DFT results

[vdW-DF3-opt1] Rh5CuAl6 in Immm: DOS within ~0.4 eV of EF = 0.355 states/eV per atom
[HSE12s] Ti3Fe in Cmcm: DOS within ~0.4 eV of EF = 0.912 states/eV per atom
[WC] Ta3NbRu4 in P4/mmm: DOS within ~0.4 eV of EF = 0.843 states/eV per atom
[MS0] Sr2Pd3InGe4 in C222, Sb substitutional on Ge (site 2 of 3), site fraction 1/12: DOS within ~0.4 eV of EF = 0.408 states/eV per atom
[HSE06] TiAl7 in Fm-3m: DOS within ~0.4 eV of EF = 0.506 states/eV per atom
[PBEsol] Nb4Cr4CN3 in Amm2: DOS within ~0.4 eV of EF = 0.431 states/eV per atom
[HSE06+D3(BJ)] PtSTe in Pm, Bi substitutional on Te (site 1 of 4), site fraction 1/8: DOS within ~0.4 eV of EF = 0.160 states/eV per atom
[WC] B2 RuAl: DOS within ~0.4 eV of EF = 0.766 states/eV per atom
[r2SCAN] BaPt4In in F-43m, neutral antisite In on the Ba sublattice, periodic cell with 24 atoms: DOS within ~0.4 eV of EF = 0.440 states/eV per atom
[optB86b-vdW] rhombohedral Sb in R-3m (remark: doubtful): DOS within ~0.4 eV of EF = 0.148 states/eV per atom
[r2SCAN] Au5InGe in P4/mmm, Sn substitutional on In, site fraction 1/4: DOS within ~0.4 eV of EF = 0.310 states/eV per atom
[MS0] La2Ir4SbAs3 in P-4m2, neutral Ir vacancy (site 2 of 3), 30-atom cell: DOS within ~0.4 eV of EF = 0.488 states/eV per atom
[HISS] Sc3InHf2N6 in Pm, neutral antisite Sc on the Hf sublattice (site 1 of 2), periodic cell with 24 atoms: DOS within ~0.4 eV of EF = 0.133 states/eV per atom
[SOGGA] Sc6IrRh3Cu2 in Cm: DOS within ~0.4 eV of EF = 0.589 states/eV per atom
[HSE06] Ca2HfPt4Ga3 in P-4m2, neutral antisite Hf on the Pt sublattice (site 1 of 3), periodic cell with 30 atoms: DOS within ~0.4 eV of EF = 0.444 states/eV per atom
[vdW-DF-C09] Y2Pd2Ga3 in C2/m, neutral Ga vacancy (6-fold site), periodic cell with 28 atoms: DOS within ~0.4 eV of EF = 0.609 states/eV per atom
[r2SCAN] Pd3Au3Ag3In4Sn2 in R3: DOS within ~0.4 eV of EF = 0.309 states/eV per atom
[PBEsol] Hf4BN3 in Pm-3m, neutral N self-interstitial, periodic cell with 32 atoms: DOS within ~0.4 eV of EF = 0.247 states/eV per atom
[PBEsol] Sc4BiSb2 in I-42d, neutral Sc vacancy, periodic cell with 28 atoms: DOS within ~0.4 eV of EF = 0.882 states/eV per atom
[r2SCAN+SOC] L12 Pt3Sn, In substitutional on Pt, site fraction 1/24: DOS within ~0.4 eV of EF = 0.348 states/eV per atom
[r2SCAN+SOC] FeCo5Ga6 in C2/m, Si substitutional on Ga (next to 6 Co and 2 Fe), site fraction 1/12: DOS within ~0.4 eV of EF = 0.471 states/eV per atom
[HSE06] Mg4YPt2 in P42/mnm, Ag substitutional on Mg, site fraction 1/32: DOS within ~0.4 eV of EF = 0.417 states/eV per atom
[LDA] Pd13Al9 in P-3m1, Au substituting for Pd (site 1 of 4), 1 in 26: DOS within ~0.4 eV of EF = 0.308 states/eV per atom
[PBEsol] La2AuIn8 in P4/mmm: DOS within ~0.4 eV of EF = 0.440 states/eV per atom